Simulation summary

[PBEsol] Al₃GaO₆ [R3̄, rhombohedral], +2% biaxial strain parallel to (0001): total energy per atom referenced to zero strain = 10.99 meV atom⁻¹, direction-averaged in-plane stress σip (positive for tension) = 10.03 GPa
[PBE+D3(BJ)] HfTiSn₃S₅Se₅ [P3m1, trigonal]: formation enthalpy = -0.81 eV per atom
[PBE] MgZnO₂ [R3̄m, rhombohedral]: bulk modulus B = 157 GPa
[PBEsol] SnAl₇ [P4/mmm, tetragonal] (remark: without LO-TO splitting): highest Γ-point phonon frequency = 309 cm-1